First-principles data

tetragonal Cd$_{4}$SnSe$_{5}$ (I4/mmm), +1% strain applied along the [110] axis
functional: r2SCAN meta-GGA
mean transverse strain: -0.267 %

Mg2HgZn2Se5 (R3m), +2% uniaxial strain along [11-20]
functional: HSE06 hybrid DFT
mean transverse strain: -0.641 %

rhombohedral ordered PbS$_{0.6}$Se$_{0.4}$ (R$\bar{3}$m), -3% strain applied along the [0001] axis
functional: r2SCAN meta-GGA
mean transverse strain: 1.046 %

hexagonal close-packed Ti, +1% strain applied along the [0001] axis
functional: DFT (PBEsol)
mean transverse strain: -0.310 %

hexagonal Mn3Ge (P63/mmc), -0.75% uniaxial strain along [0001]
functional: r2SCAN meta-GGA
mean transverse strain: 0.107 %

Al2BP3 (P3m1), +3% uniaxial strain along [0001]
functional: r2SCAN meta-GGA
mean transverse strain: -0.616 %

InGa2N3 (I-4m2), -1.5% uniaxial strain along [001]
functional: r2SCAN meta-GGA
mean transverse strain: 0.569 %

alpha-TiAu, +0.8% strain applied along the [001] axis
functional: r2SCAN meta-GGA
mean transverse strain: -0.298 %

trigonal ordered In$_{0.5}$Al$_{0.5}$P (P3m1), -0.75% strain applied along the [0001] axis
functional: r2SCAN meta-GGA
mean transverse strain: 0.158 %

wurtzite GaP (P63mc), +1.6% uniaxial strain along [11-20]
functional: r2SCAN meta-GGA
mean transverse strain: -0.337 %

tetragonal Mo$_{2}$Ag$_{2}$Cu (I4mm), +1.6% strain applied along the [001] axis
functional: r2SCAN meta-GGA
mean transverse strain: -0.519 %

tetragonal Ir$_{4}$PdAuZn$_{6}$ (I4/mmm), -1% strain applied along the [001] axis
functional: r2SCAN meta-GGA
mean transverse strain: 0.382 %